[RPBE on r2SCAN geometries] Ni3Si in Pm-3m, gold diffusion by exchange with a vacancy, on the Ni sublattice, in a pair with one Ni vacancy (remark: the same calculation in r2SCAN missed its lab check; an upper bound): extrinsic diffusion activation energy (fixed vacancy concentration) = 0.77 eV
[optB88-vdW//rev-vdW-DF2] the reaction Hf(NH)Br3* → HfNBr3* + H* on Hf/N-terminated HfN(100) (remark: this method puts whole depositions too far uphill): reaction energy relative to isolated adsorbed species, without coadsorbate interactions = 0.23 eV
[harmonic transition-state theory on rev-vdW-DF2] PH(a) → H(a) + P(a) dissociation step on the Si-terminated Mo5Si3(110) facet (remark: this method missed its lab check on barriers; the barrier may be too low, as DFT didn't follow the whole path): lg(k_fwd/s⁻¹) at 200 °C = 11.9, lg(k_fwd/s⁻¹) at 300 °C = 12.1, lg(k_fwd/s⁻¹) at 400 °C = 12.2, log10 kb (s⁻¹ per site, unit coverages) at 300 °C = 6.2
[rev-vdW-DF2 on r2SCAN+rVV10 geometries] single Cd atom on unsupported 1H-phase MoSe2 monolayer with a Mo vacancy and three of the Se atoms bonded to it also missing, cut from the upper face (remark: the same calculation in r2SCAN+rVV10 missed its lab check): E_sheet + E_free atom − E_sheet+atom at the most stable site = 0.88 eV, energy at the penetration transition state, referenced to the free atom = -0.51 eV, energy at the most stable site relative to an adatom on the pristine sheet = -0.71 eV, energy difference between the penetration transition state and an adatom on the pristine sheet, positive if the transition state is higher = -0.34 eV
[r2SCAN on HSE06 geometries] diamond cubic Si in Fd-3m, Ga on Si's site next to interstitial Mn, charge +1, spin 5/2, about C3v symmetry, nucleus: Si with 4 Si at 2.34 to 2.42 Å and 1 Mn at 2.52 Å, 2.52 Å from the atom with the most spin, mean of 3 alike (remark: the isotropic part lacks core polarization): isotropic HFCC of ²⁹Si = 2.65 MHz, silicon-29 dipolar hyperfine coupling constant (A∥ − A_iso)/2 = 1.00 MHz
[r2SCAN+rVV10] hydroxylated β-Ga2O3(010) surface with 5.8 terminal and 5.8 bridging OH groups per nm², F atom (in F5W; bonded to W) of the adsorbed product of the step O-H* + WF6 → O-WF5* + HF, adsorbate coverage of 0.73 per nm² (remark: the product may have lower forms): bond length d(F-W) = 1.89 Å, height above the topmost non-hydrogen atom of the adsorbate-free surface = 2.3 Å
[HISS + transition-state theory with a kT/h prefactor] Si dangling bond bonded to two O atoms and one Si atom near the interface between SiO2 and Si(111), 1.4 Å into the amorphous SiO2 from interface 1, total charge 0, reaction: Si-H + HF → Si-F + H2 (remark: one path at one site in one model; an end point may not be fully relaxed; the products have a lower arrangement; not checked against measurements): log10(k_reverse [s⁻¹]) at 125 °C, incl. ZPE = -13.7, log10(k_reverse [s⁻¹]) at 400 °C, incl. ZPE = -2.6
[r2SCAN+rVV10//rev-vdW-DF2] the reaction SiH3CH3* → CH3* + SiH3* on Si-terminated MnP-type RhSi(011) (axes b < a < c) precovered with 8.8 Cl per nm², 1.58 nm² cell (remark: the same calculation in rev-vdW-DF2 missed its lab check on clean surfaces' barriers; the saddle has no imaginary mode on a rigid slab): transition-state energy relative to the separately adsorbed products = 1.30 eV, apparent activation energy relative to the gas-phase reactant = 0.45 eV